* magnesium ditelluride (I4/mcm, no. 140): PBEsol (remark: doubtful: the cell is unstable against strain in DFT) elastic stiffness constant C<sub>11</sub> 54.62 GPa, elastic stiffness constant C<sub>12</sub> 93.06 GPa, elastic stiffness constant C<sub>13</sub> 19.74 GPa, elastic stiffness constant C<sub>33</sub> 72.08 GPa, elastic stiffness constant C<sub>44</sub> 17.96 GPa